Calculated properties

GdGa2AlO6 (gadolinium gallium aluminum oxide) in R3 by MACE-MPA-0 (machine-learned potential) -> bulk modulus 164 GPa